DFT results

## LiSbS2 [C2/c, monoclinic]
DFT (r2SCAN) results
E_form: -0.77 eV/atom

## RhSbTe [P213]
DFT-PBE results
E_form: -0.49 eV/atom

## Sc2PtSi [Fm-3m, cubic]
DFT (r2SCAN) results
E_form: -0.90 eV/atom

## KGdTe2 [R-3m, rhombohedral]
r2SCAN+rVV10 results
E_form: -1.64 eV/atom

## Ba2TaN3 [Cmc21, orthorhombic]
DFT (r2SCAN) results
E_form: -1.29 eV/atom

## CsTlF4 [P21/c, monoclinic]
r2SCAN+rVV10 results
E_form: -2.44 eV/atom

## Rb2ThF6 [P-62m, hexagonal]
hybrid DFT (HSE06) results
E_form: -3.73 eV/atom

## Rb2Li4UO6 [P-3m1]
DFT (r2SCAN) results
E_form: -2.30 eV/atom

## Mn2FeAsO8 [Cmmm, orthorhombic]
r2SCAN+U results
E_form: -1.67 eV/atom

## ErNi4Cd [F-43m, cubic]
DFT-PBE results
E_form: -0.37 eV/atom

## Cs [Fm-3m, cubic]
DFT (r2SCAN) results
E_form: 0.00 eV/atom

## anti-bixbyite Zn3N2
hybrid DFT (HSE06) results
E_form: 0.06 eV/atom
measured: formation enthalpy -0.0468 eV/atom (cubic, 298 K)

## BiAuTe2 [P63/mmc]
r2SCAN+rVV10 results
E_form: 0.01 eV/atom

## LuFeO3 [P63/mmc, hexagonal]
r2SCAN+rVV10 results
E_form: -2.81 eV/atom

## ZrCrSi [P4/nmm, tetragonal], spin polarization neglected
DFT-PBE results
E_form: -0.58 eV/atom

## Cs2SrI2Cl2 [I4/mmm, tetragonal]
r2SCAN+rVV10 results
E_form: -2.26 eV/atom